DFT results

formula  space group  system  theory  remark  energy of substitution [eV]
beta-copper monoiodide  P6₃mc  cadmium-for-copper substitution, substituted fraction x = 1/18  LAK  doubtful: it includes the strain energy of another functional's geometry  0.8
In2Ga2SSe3  P3m1  Br substituting for S, 1 in 4  LDA  doubtful: it includes the strain energy of another functional's geometry  0.5
PaIr₃  P4/mmm  ruthenium-for-iridium substitution (site 2 of 2), 1-in-24 doping, with +2.4% equibiaxial strain parallel to (001)  PBEsol  -  0.5
In₅AlAs₆  P1  silicon-for-arsenic substitution (site 4 of 6), substituted fraction x = 1/12  LDA  doubtful: it includes the strain energy of another functional's geometry  1.5